DFT results

When face-centered cubic Cu is calculated with EAM (force field), the shear modulus (Hill average) is 47.97 GPa, the Young's modulus (Hill average) is 129.0 GPa, the elastic constant C11 is 170.0 GPa, the elastic constant C12 is 121.8 GPa and the elastic constant C44 is 75.82 GPa. Experiment gives Cu (Fm-3m) a shear modulus of 48 GPa (polycrystal, 293 K), a Young's modulus of 124 GPa (bulk), a C11 of 168 GPa (fcc, single crystal, 298 K), a C12 of 122 GPa (cubic, 298 K) and a C44 of 75 GPa (single crystal, 300 K).

We ran HSE06 on a 2D sheet of HfSSe and found that its electron affinity is 4.78 eV.

We ran SCAN on Nb2CN (space group P4/mmm, tetragonal) (+1% biaxial strain parallel to (001)) and found that its density of states within about 0.2 eV of the Fermi level is 0.444 states/eV per atom, its mean Fermi velocity is 7.994 10⁵ m/s and its mean in-plane stress, positive in tension is 6.449 GPa.

When MnCo2Pd5 (space group Pm, monoclinic) is calculated with PW91, the net magnetic moment is 1.12 μB/atom.